First-principles data

| Compound | Case | Method | Remark | Harmonic wavenumber [cm-1] |
|---|---|---|---|---|
| α-cristobalite SiO2(101) with 4.9 single silanols per nm² | band of the antisymmetric Mo-Cl stretch of Cl bonded to Mo (the lower in wavenumber of 2 such; one mode per cell) at the reacting site before the step O-MoCl4* + AlEt3 → O-MoEtCl3* + AlEt2Cl (earlier: MoCl5 binds at O-H and loses Cl as HCl), 1.6 nm² cell | GGA-PBEsol | such values missed their lab check in r2SCAN+rVV10; less sure, as it couples to atoms that were held | 384 |